First-principles data

Formula, System, Theory, Remark, Ga 2p binding energy relative to the average for gallium in the defect-free film [eV]
amorphous InGaZnO4 of low density (5.24 g/cm³), "Ga atom (with a share of the trapped electrons; neighbours O at 1.88, 1.89 and 1.90 Å; nearest metal Ga at 2.57 Å; 1.6 Å from the defect) at an O vacancy (charge 0; the missing O was bonded to 2 Ga and 2 Zn; nearest metals Ga at 1.5 Å, Ga at 1.6 Å, Zn at 2.5 Å, Zn at 3.3 Å and Zn at 3.6 Å)", LAK ΔSCF on r²SCAN geometries, not checked against measurements; a learned potential made the glass, -0.37